{"compound": "HfMoAs2", "space_group": "Imm2", "system": "Sb substituting for As (next to 2 Hf and 4 Mo), 1 in 18", "method": "r2SCAN meta-GGA", "remark": "doubtful: it includes the strain energy of another functional's geometry", "substitutional energy [eV]": 1.09}
{"compound": "AlGaSbAs", "space_group": "R3m, #160", "system": "Te at the Sb position, 1/7 substitution", "method": "PBEsol+D3(BJ)", "remark": "doubtful: it includes the strain energy of another functional's geometry", "substitutional energy [eV]": 0.32}